Calculated properties

Task: estimate the CHGNet 0.3.0 (machine-learned potential) result for pyrite-type tin dioxide (ε_biax = -2% in the (111) plane).
Answer: energy relative to the unstrained cell 9.417 meV/atom and mean in-plane stress, positive in tension -7.176 GPa

Task: estimate the DFT-LDA result for ordered CsNbI₁.₅Br₁.₅ [Amm2] (ε_biax = +1% in the (001) plane).
Answer: energy relative to the unstrained cell 0.814 meV/atom and mean in-plane stress, positive in tension 0.397 GPa

Task: estimate the PET-MAD-S 1.6 (machine-learned potential) result for ordered InP₀.₅As₀.₅ [I-42d] (+1% axial strain in the [001] direction).
Answer: energy relative to the unstrained cell 0.556 meV/atom and uniaxial stress, positive in tension 0.564 GPa

Q: What does DFT-LDA give for KMgSb [P4/nmm] (ε_biax = -3% in the (001) plane)?
A: The energy relative to the unstrained cell is 10.56 meV/atom and the mean in-plane stress, positive in tension is -1.968 GPa.

Task: estimate the r²SCAN result for α-BaSnP₂O₈ (-4.5% axial strain in the [010] direction).
Answer: energy relative to the unstrained cell 15.33 meV/atom and uniaxial stress, positive in tension -7.599 GPa

Q: What does PET-OMat-S (machine-learned potential) give for HfSnO₄ [Cmmm] (+1.6% biaxial (010) strain at constant perpendicular cell length)?
A: The energy relative to the unstrained cell is 10.32 meV/atom and the mean in-plane stress, positive in tension is 7.811 GPa.

Task: estimate the AM05 result for ordered Ta₀.₅Nb₀.₅P₂ [Cm] (+1.2% axial strain in the [100] direction).
Answer: energy relative to the unstrained cell 2.350 meV/atom and uniaxial stress, positive in tension 4.124 GPa

Q: What does GGA-PBEsol give for GaAl₂As₃ [P3m1] (ε_biax = -1% in the (11-20) plane)?
A: The energy relative to the unstrained cell is 2.163 meV/atom and the mean in-plane stress, positive in tension is -1.507 GPa.

Q: What does GFN1-xTB (tight binding) give for zinc-blende GeC [F-43m] (-2% biaxial strain in the (001) plane)?
A: The energy relative to the unstrained cell is 9.259 meV/atom and the mean in-plane stress, positive in tension is -6.112 GPa.

Q: What does PET-OMAD-S (machine-learned potential) give for ZrMoGeSi₃ [Amm2] (-2.25% strain along [100], no Poisson relaxation)?
A: The energy relative to the unstrained cell is 6.945 meV/atom and the uniaxial stress, positive in tension is -6.723 GPa.

Q: What does PET-OMat-S+D3(BJ) (machine-learned potential) give for mercury telluride (HgTe) [P3₂21] (ε_biax = +1% in the (0001) plane)?
A: The energy relative to the unstrained cell is 0.701 meV/atom and the mean in-plane stress, positive in tension is 0.317 GPa.

Task: estimate the GGA-PBE result for ordered PbS₀.₂Te₀.₈ [I4/mmm] (-1.5% axial strain in the [100] direction).
Answer: energy relative to the unstrained cell 1.149 meV/atom and uniaxial stress, positive in tension -0.717 GPa